Formula  Symmetry  Case  Functional  Remark  Result
Al2 La1  Fd-3m  La on the Al site (La_{Al})  PBEsol + dilute-defect thermodynamics  not checked against measurements  E_f^eff (300 °C, stoichiometric) 1.95 eV; Arrhenius formation energy at 300 °C in Al-rich material (0.2 at.% excess Al) 3.43 eV; Arrhenius formation energy at 300 °C in La-rich material (0.2 at.% excess La) 0.00 eV
Rh2 Si1  Pnma  Rh on the Si site (Rh_{Si})  RPBE + dilute-defect thermodynamics  not checked against measurements  E_f^eff (300 °C, stoichiometric) 1.33 eV; Arrhenius formation energy at 300 °C in Rh-rich material (0.2 at.% excess Rh) 0.00 eV; Arrhenius formation energy at 300 °C in Si-rich material (0.2 at.% excess Si) 3.87 eV
Al3 Pd2  P-3m1  Pd-site vacancy (V_{Pd})  RPBE + dilute-defect thermodynamics  the same calculation in r2SCAN missed its lab check on diffusion in compounds  E_f^eff (300 °C, stoichiometric) 0.90 eV; Arrhenius formation energy at 300 °C in Al-rich material (0.2 at.% excess Al) 0.60 eV; Arrhenius formation energy at 300 °C in Pd-rich material (0.2 at.% excess Pd) 1.40 eV
Pd2Si  P-62m  Si on Pd's site, site of multiplicity 3 and symmetry m2m, lowest such form found  r2SCAN + dilute-defect thermodynamics  not checked against measurements; the crystal distorts easily, so it may depend on the cell  E_f^eff (300 °C, stoichiometric) 2.02 eV; Arrhenius formation energy at 300 °C in Pd-rich material (0.2 at.% excess Pd) 3.58 eV; Arrhenius formation energy at 300 °C in Si-rich material (0.2 at.% excess Si) 1.09 eV
Si1 Ta2  I4/mcm  Ta-site vacancy (V_{Ta})  PBEsol + dilute-defect thermodynamics  the same calculation in r2SCAN missed its lab check on diffusion in compounds  E_f^eff (300 °C, stoichiometric) 2.80 eV; Arrhenius formation energy at 300 °C in Si-rich material (0.2 at.% excess Si) 1.97 eV; Arrhenius formation energy at 300 °C in Ta-rich material (0.2 at.% excess Ta) 3.90 eV
Al2 Ca1  Fd-3m  Al on the Ca site (Al_{Ca})  PBEsol + dilute-defect thermodynamics  not checked against measurements  E_f^eff (300 °C, stoichiometric) 1.33 eV; Arrhenius formation energy at 300 °C in Al-rich material (0.2 at.% excess Al) 0.00 eV; Arrhenius formation energy at 300 °C in Ca-rich material (0.2 at.% excess Ca) 2.97 eV
Al1 Ni1  Pm-3m  Al_Ni antisite paired with an Ni interstitial, energetically most favorable configuration among those sampled  PBEsol + dilute-defect thermodynamics  not checked against measurements  E_f^eff (300 °C, stoichiometric) 5.41 eV; Arrhenius formation energy at 300 °C in Al-rich material (0.2 at.% excess Al) 4.75 eV; Arrhenius formation energy at 300 °C in Ni-rich material (0.2 at.% excess Ni) 5.75 eV
Al2Sc  Fd-3m  interstitial Al, Al-Al dumbbell on Al's site, oriented about ⟨01-1⟩  r2SCAN + dilute-defect thermodynamics  not checked against measurements  E_f^eff (300 °C, stoichiometric) 4.10 eV; Arrhenius formation energy at 300 °C in Al-rich material (0.2 at.% excess Al) 3.57 eV; Arrhenius formation energy at 300 °C in Sc-rich material (0.2 at.% excess Sc) 4.63 eV
Re2Al  I4/mmm  interstitial Al, Al-Re dumbbell on Re's site, lowest such form found  RPBE + dilute-defect thermodynamics  not checked against measurements  E_f^eff (300 °C, stoichiometric) 7.25 eV; Arrhenius formation energy at 300 °C in Al-rich material (0.2 at.% excess Al) 6.37 eV; Arrhenius formation energy at 300 °C in Re-rich material (0.2 at.% excess Re) 8.13 eV
Ni3 Si1  Pm-3m  Si-site vacancy (V_{Si})  RPBE + dilute-defect thermodynamics  the same calculation in r2SCAN missed its lab check on diffusion in compounds; uses lower magnetic states in which it wasn't relaxed  E_f^eff (300 °C, stoichiometric) 1.94 eV; Arrhenius formation energy at 300 °C in Ni-rich material (0.2 at.% excess Ni) 1.16 eV; Arrhenius formation energy at 300 °C in Si-rich material (0.2 at.% excess Si) 2.71 eV
HfAl  Cmcm  Al vacancy  RPBE + dilute-defect thermodynamics  the same calculation in r2SCAN missed its lab check on diffusion in compounds  E_f^eff (300 °C, stoichiometric) 2.00 eV; Arrhenius formation energy at 300 °C in Al-rich material (0.2 at.% excess Al) 2.60 eV; Arrhenius formation energy at 300 °C in Hf-rich material (0.2 at.% excess Hf) 1.41 eV
YSi  Cmcm  interstitial Si, in an open site, not as a dumbbell, lowest such form found  RPBE + dilute-defect thermodynamics  not checked against measurements  E_f^eff (300 °C, stoichiometric) 2.93 eV; Arrhenius formation energy at 300 °C in Si-rich material (0.2 at.% excess Si) 1.68 eV; Arrhenius formation energy at 300 °C in Y-rich material (0.2 at.% excess Y) 4.86 eV